Computed values

VW2Mo intermetallic (Immm, no. 71) was studied in r²SCAN, where its shear modulus of elasticity equals 125 GPa, its E-modulus equals 326 GPa, its Poisson's ratio equals 0.30, its mass density equals 14.1 g/cm^3, its B equals 278 GPa and its universal elastic anisotropy index equals 0.18. Within r²SCAN, La3CeO4Se3 (Amm2, no. 38) is found to have an unscreened plasma frequency of 0.53 eV, a root-mean-square Fermi velocity of 1.59 ×10⁵ m/s, a product of electrical resistivity ρ and carrier mean free path λ of 481 ×10⁻¹⁶ Ω m², a minimum plasma frequency of 0.14 eV, a plasma frequency along the direction where it is highest of 0.89 eV and a ρλ product along the best axis of 200 ×10⁻¹⁶ Ω m².